Calculated properties

orthorhombic AgAu<sub>3</sub> [Pmm2, no. 25], point defect Au<sub>Ag</sub> (q = 0), 32-atom supercell, Ag-rich conditions
functional: SCAN+rVV10
remark: doubtful: it includes the strain energy of another functional's geometry
energy of formation: 0.22 eV

Zr3RhCu2Al3 [P31m], neutral B interstitial, 27-atom cell, from the pure elements
functional: PET-OMAD-S (machine-learned potential)
energy of formation: 0.76 eV

orthorhombic Al<sub>2</sub>BAs<sub>3</sub> [Imm2, no. 44], point defect V<sub>B</sub> (q = 0), relative to the pure elements, supercell of 30 atoms
functional: DFT (r2SCAN)
energy of formation: 1.95 eV

tetragonal InZn<sub>3</sub>Au<sub>4</sub> [P4/mmm, no. 123], point defect V<sub>Zn</sub> (q = 0) (site 2 of 3), relative to the pure elements, supercell of 32 atoms
functional: MACE-MPA-0 (machine-learned potential)
energy of formation: 0.41 eV

NaAlSe2 [C2/m], neutral Al vacancy, 32-atom cell, from the pure elements
functional: PET-OMat-S (machine-learned potential)
energy of formation: 4.41 eV

BaSn2O3 [C2], neutral Sn interstitial, 36-atom cell, from the pure elements
functional: PET-MAD-S 1.6 (machine-learned potential)
energy of formation: 2.31 eV

MgPd4As2 [P1], neutral As vacancy (site 4 of 4), 28-atom cell, from the pure elements
functional: hybrid DFT (HSE06)
remark: doubtful: it includes the strain energy of another functional's geometry
energy of formation: 0.96 eV

trigonal Zn<sub>2</sub>Cu<sub>2</sub>Mg<sub>3</sub>P<sub>4</sub> [P-3m1, no. 164], point defect V<sub>P</sub> (q = 0) (7-fold site), relative to the pure elements, supercell of 33 atoms
functional: DFT (r2SCAN)
energy of formation: 2.53 eV

trigonal Pd<sub>2</sub>PtTe<sub>6</sub> [P-3m1, no. 164], point defect V<sub>Pt</sub> (q = 0), relative to the pure elements, supercell of 36 atoms
functional: DFT (r2SCAN)
energy of formation: 1.93 eV

AgCu2I4 [P-42m], neutral Cu vacancy, 28-atom cell, from the pure elements
functional: vdW-DF
remark: doubtful: it includes the strain energy of another functional's geometry
energy of formation: 0.53 eV

trigonal Al<sub>2</sub>InPAs<sub>2</sub> [P3m1, no. 156], point defect V<sub>Al</sub> (q = 0) (site 3 of 4), relative to the pure elements, supercell of 48 atoms
functional: DFT (r2SCAN)
remark: doubtful
energy of formation: 4.68 eV

tetragonal ZnIr<sub>2</sub>Sc<sub>3</sub> [P4/mmm, no. 123], point defect Ir<sub>Sc</sub> (q = 0) (14-fold site), relative to the pure elements, supercell of 24 atoms
functional: DFT-PBEsol
energy of formation: 1.59 eV

tetragonal Sn<sub>2</sub>AgPd<sub>9</sub> [P4/mmm, no. 123], point defect V<sub>Sn</sub> (q = 0), relative to the pure elements, supercell of 24 atoms
functional: DFT-PBEsol
energy of formation: 3.74 eV

rhombohedral BiSnFe<sub>2</sub>O<sub>6</sub> [R3, no. 146], point defect V<sub>Fe</sub> (q = 0) (3-fold site), relative to the pure elements, supercell of 40 atoms
functional: DFT (r2SCAN)
remark: not the ground state; doubtful
energy of formation: 0.86 eV

monoclinic InSc<sub>2</sub>N<sub>3</sub> [P2/m, no. 10], point defect V<sub>In</sub> (q = 0), relative to the pure elements, supercell of 24 atoms
functional: OFR2
remark: doubtful: it includes the strain energy of another functional's geometry
energy of formation: 4.94 eV

trigonal Cu<sub>2</sub>LaSrAs<sub>2</sub> [P-3m1, no. 164], point defect Sr<sub>La</sub> (q = 0), relative to the pure elements, supercell of 24 atoms
functional: DFT-PBEsol
energy of formation: 0.68 eV

hexagonal MoNb<sub>3</sub>N<sub>4</sub> [P-6m2, no. 187], point defect V<sub>Nb</sub> (q = 0) (site 1 of 2), relative to the pure elements, supercell of 32 atoms
functional: DFT-PBEsol
energy of formation: 2.28 eV

Zn8S3Se5 [R3m], neutral Se vacancy (site 4 of 5), 48-atom cell, from the pure elements
functional: optPBE-vdW
remark: doubtful: it includes the strain energy of another functional's geometry
energy of formation: 2.96 eV

monoclinic La<sub>6</sub>As<sub>2</sub>SeS<sub>3</sub> [C2/m, no. 12], point defect V<sub>La</sub> (q = 0) (next to 2 As, 3 S and 1 Se), relative to the pure elements, supercell of 36 atoms
functional: SevenNet-0 (machine-learned potential)
energy of formation: 2.68 eV

Ga3P2As [P63mc], neutral As vacancy, 36-atom cell, from the pure elements
functional: PBEsol+D3(BJ)
remark: doubtful: it includes the strain energy of another functional's geometry
energy of formation: 3.10 eV

tetragonal Sn<sub>5</sub>In<sub>4</sub> [I4/mmm, no. 139], point defect V<sub>In</sub> (q = 0), 27-atom supercell, In-rich conditions
functional: r²SCAN+rVV10
energy of formation: 0.32 eV

NbNi2Al3 [P4/mmm], neutral Al vacancy (8-fold site), 24-atom cell, from the pure elements
functional: DFT (r2SCAN)
energy of formation: 3.02 eV

Cd8Se7Te [Pm], neutral Se interstitial, 32-atom cell, from the pure elements
functional: DFT-PBEsol
energy of formation: 1.35 eV

α-CuSr<sub>2</sub>B<sub>2</sub>O<sub>6</sub>, point defect V<sub>O</sub> (q = 0) (site 1 of 3), relative to the pure elements, supercell of 44 atoms
functional: DFT-PBEsol
energy of formation: 3.74 eV